S substituting for O (site 1 of 2) in K2Zn3O4 (space group C2/c) (1 in 16) was studied in DD-PBE0, where its theoretical widest gap near the Fermi level equals 4.147 eV and its theoretical gap between filled and empty levels equals 4.147 eV.

the (001) rock-salt scandium arsenide surface (space group Fm-3m, cubic) (thickness t = 10.8 Å) was studied in r2SCAN meta-GGA, where its mean distance to the nearest neighbour equals 2.696 Å, its distance between the film's outermost nuclei equals 8.388 Å and its shortest distance between two atoms equals 2.651 Å.

Within rVV10, the point defect Ge_Sb (site 2 of 5) in triclinic Bi1 S2 Sb5 Te7 (space group P1, triclinic) (site fraction 1/10) is found to have a theoretical gap between filled and empty levels of 0.000 eV.

The neutral point defect Se_i in monoclinic Cu1 Mn1 Na1 Se2 (space group Cm, monoclinic) (30-atom supercell, elemental reference states) was studied in BLYP (remark: doubtful: it includes the strain energy of another functional's geometry), where its formation energy equals 3.2 eV.

Within PET-OMAD-S+D3(BJ) (machine-learned potential), a neutral S vacancy (next to 4 Cd and 2 Mg) in Mg2Cd2S3Se (space group Cmmm) (32-atom cell, from the pure elements) is found to have a formation energy of 2.9 eV.

Within PBEsol+SOC, the (10-10) trigonal Ba1 Mn1 P2 Se8 surface (space group P-3, trigonal) (thickness t = 5.3 Å) is found to have a work function of 5.3 eV.

Within r2SCAN+D3(BJ), a sheet of orthorhombic S4 Sn1 Te1 (space group Pmn21, orthorhombic) (1L) is found to have an ionization potential of 6.1 eV.

A (110) film of Ag2 Ca1 Sr1 (around 11 Å in thickness) was studied in BEEF-vdW, where its work function equals 2.9 eV.

Within r2SCAN+rVV10, a neutral Mn vacancy (site 2 of 2) in Cs2Mn3Te4 (space group Ibam) (36-atom cell, from the pure elements) (remark: not the ground state; doubtful: it includes the strain energy of another functional's geometry) is found to have a formation energy of 2.0 eV.

A (110) film of Ag1 Cu1 Sc1 Y1 (roughly 10 Å in thickness, outermost Y sites occupied by La) was studied in HSE06 hybrid DFT, where its density of states within about 0.2 eV of the Fermi level equals 0.619 states/eV per atom.

The point defect Zr_W in tetragonal Mo3 Ta1 W1 (space group I4mm, tetragonal) (site fraction 1/5) was studied in PET-OMAD-S (machine-learned potential), where its substitution energy equals -0.1 eV.

Within MACE-MPA-0 (machine-learned potential), hexagonal Cu1 Ga1 Zr1 (space group P-6m2, hexagonal) is found to have an elastic constant C44 of 64.30 GPa, a Poisson's ratio (Hill average) of 0.257, a longitudinal speed of sound in a polycrystal of 4.970 km/s, a transverse speed of sound in a polycrystal of 2.844 km/s and an elastic Debye temperature of 368.4 K.

Within r2SCAN meta-GGA, the neutral point defect v_O (site 5 of 6) in triclinic Ba1 La1 Nb1 O6 Zn1 (space group P1, triclinic) (40-atom supercell, elemental reference states) is found to have a formation energy of 5.6 eV.

monoclinic Ag2 Al3 Ca2 (space group C2/m, monoclinic) was studied in r2SCAN meta-GGA, where its lattice constant a equals 10.59 Å, its lattice constant b equals 4.479 Å and its lattice constant c equals 7.016 Å.

Within DFT (PBEsol), cubic tin disulfide (space group Pa-3, cubic) is found to have a reflectance at 589 nm of 42.41 %, a refractive index at 589 nm of 3.236, an extinction coefficient at 589 nm of 2.129, a refractive index at 193 nm of 1.659 and an extinction coefficient at 193 nm of 2.102. In the lab, SnS2 (P-3m1) shows a refractive index of 2.85 (in the basal plane).

Within DFT-LDA, a neutral B interstitial in Hf3GaN2 (space group P63/mmc) (48-atom cell) is found to have a density of states within about 0.4 eV of the Fermi level of 0.296 states/eV per atom.

The (001) surface of AgCu (space group Cmmm) (9.6 Å film) was studied in DFT-LDA (remark: doubtful: it includes the strain energy of another functional's geometry), where its surface energy equals 1.9 J/m2.

the (100) tetragonal thallium monosulfide surface (space group I4/mcm, tetragonal) (thickness t = 11.5 Å) was studied in DFT (PBEsol), where its surface energy equals 0.2 J/m2.

A sheet of monoclinic Br6 Cd1 V2 (space group C2/m, monoclinic) (1L) was studied in HSE12 (remark: not the ground state), where its theoretical band gap equals 4.1 eV.

Within DFT (PBEsol), the (0001) rhombohedral scandium(III) telluride surface (space group R-3c, rhombohedral) (thickness t = 6.6 Å) is found to have an ionization potential of 4.6 eV.

A neutral Cl interstitial in RbCdInCl6 (space group P312) (27-atom cell) was studied in HSE06 hybrid DFT, where its theoretical widest gap near the Fermi level equals 2.398 eV, its theoretical gap between filled and empty levels equals 2.398 eV, its net spin moment of the cell equals 1 μB and its largest spin moment on one atom equals 0.651 μB.

Within HISS, Hf2Zr4Nb2CN7 (space group C2/m) (middle pair) (remark: doubtful: it includes the strain energy of another functional's geometry) is found to have an interaction energy of the pair (negative for attraction) of 0.113 eV.

Within DFT (PBEsol), orthorhombic Al6 Fe5 Ni1 (space group Cmmm, orthorhombic) is found to have a formation energy of -0.4 eV/atom.

the (10-11) rhombohedral Al1 Zn4 surface (space group R-3m, rhombohedral) (thickness t = 9.6 Å) was studied in HSEsol (remark: doubtful), where its density of states within about 0.2 eV of the Fermi level equals 0.263 states/eV per atom.